We ran r2SCAN+rVV10 on InTaI6 in C2/m and found that its quadrupole coupling size (Ta) is 869 MHz and its highest NQR line (Ta) is 186 MHz.
We ran DFT-r2SCAN on Ba2MnPt4Sb3 in P-4m2 and found that its largest spin moment within a sphere is 4.21 μB.
When Ca₂Ag₄InGa₃ in P4̄m2, #115 is calculated with DFT-r2SCAN, the permittivity at 633 nm (ε1) is -17 and the permittivity at 633 nm (ε2) is 12.
We ran DFT-r2SCAN on Ba₂Mg₆PdGa in R3̄m, #166 and found that its electrons per atom (filled shells, Ba 5p) is 6.0, its band centre from the Fermi level (filled shells, Ba 5p) is -14.39 eV, its electrons per atom (filled shells, Pd 4d) is 9.7, its band centre from the Fermi level (filled shells, Pd 4d) is -3.43 eV, its electrons per atom (filled shells, Ga 4s) is 1.7 and its band centre from the Fermi level (filled shells, Ga 4s) is -6.23 eV.
We ran r2SCAN+U on NaNi(SO₄)F in C2/c, #15 and found that its bulk modulus is 75 GPa.
When Sr₂CaSbO₆ in C2/m, #12 is calculated with DFT-r2SCAN, the Curie temperature is 102 K, the mean field temperature is 151 K, the Curie Weiss temperature is 151 K and the magnon bandwidth is 669 meV.
We ran DFT-r2SCAN on Pt₆Zn₅Ga in Immm, #71 and found that its states at Fermi level with spin-orbit coupling is 0.18 per eV per atom.
When Tb₃Tl₅ in Cmcm, #63 is calculated with DFT-r2SCAN, the absorption of a small sphere in water (400 to 700 nm) is 15 μm²/μm³ and the absorption of a small sphere in water (700 to 1350 nm) is 4.3 μm²/μm³.